According to r²SCAN on HSE06 geometries, zinc replacing gallium in hexagonal gallium nitride (charge 0, spin 1/2, about Cs symmetry, nucleus: N with 3 Ga at 1.91 to 1.93 Å and 1 Zn at 1.99 Å, 3.32 Å from the atom with the most spin, mean of 2 alike) has an e²Qq/h (¹⁴N) of -0.84 MHz and a ∫(ρ↑ − ρ↓) dV over the atom's Voronoi cell of 0.052 electrons.
According to r²SCAN on HSE06 geometries, As on N's site in β-Si3N4 (space group P63/m) (charge +1, spin 1/2, on the N site with 3 Si at a mean 1.73 Å, about C3h symmetry, nucleus: N with 3 Si at 1.77 Å, 2.79 Å from the atom with the most spin, mean of 2 alike) (remark: this charge is never the stable one) has an e²Qq/h (¹⁴N) of -1.80 MHz and a ∫(ρ↑ − ρ↓) dV over the atom's Voronoi cell of 0.122 electrons.
According to r²SCAN on HSE06 geometries, the fluorine–vacancy complex (F_O–V_Si) in sinoite (disilicon dinitride oxide) (charge -1, spin 1, about C1 symmetry, nucleus: N with 2 Si at 1.69 to 1.71 Å, 3.04 Å from the atom with the most spin) has an e²Qq/h (¹⁴N) of 4.52 MHz and a ∫(ρ↑ − ρ↓) dV over the atom's Voronoi cell of 0.740 electrons.
At the r²SCAN on HSE06 geometries level, a vacancy of B next to interstitial H in h-BN (space group P63/mmc) (at the measured lattice, charge 0, spin 1, about C2v symmetry, nucleus: N with 2 B at 1.40 Å, with the most spin, mean of 2 alike) shows an e²Qq/h (¹⁴N) of 4.51 MHz and a ∫(ρ↑ − ρ↓) dV over the atom's Voronoi cell of 0.772 electrons.
According to r²SCAN on HSE06 geometries, boron replacing aluminum in wurtzite aluminum nitride (space group P6_3mc) (charge +1, spin 1/2, about Cs symmetry, nucleus: N with 3 Al at 1.88 to 1.90 Å, with the most spin) has an e²Qq/h (¹⁴N) of 5.66 MHz and a ∫(ρ↑ − ρ↓) dV over the atom's Voronoi cell of 0.786 electrons.